Calculated properties

| compound | symmetry | system | theory | calculated band gap [eV] |
|---|---|---|---|---|
| Y6Ga3O2 | I4/mmm | - | HSE06 hybrid DFT | 0.0 |
| ScAl6GaN8 | P3m1 | +1.2% uniaxial strain along [0001] | HSE06 hybrid DFT | 3.9 |
| Mg2In4AlZnSn4 | I222 | -1% biaxial strain in the (010) plane | HSE06 hybrid DFT | 0.0 |
| Ir4HgTl3 | P4/mmm, no. 123 | - | r2SCAN meta-GGA | 0.0 |